Calculated properties

When monoclinic InAl$_5$Sb$_5$As [#6] is calculated with r2SCAN meta-GGA, the mixing enthalpy with respect to Pm InAl$_5$Sb$_6$ and Pm InAl$_5$As$_6$ is 11.80 meV atom⁻¹.